tetragonal CdFe₂O₄ in I4₁/amd
functional: TPSS
remark: doubtful: the run may have ended in a false, metastable or unconverged electronic or spin state
maximum local spin moment: 1.129 Bohr magnetons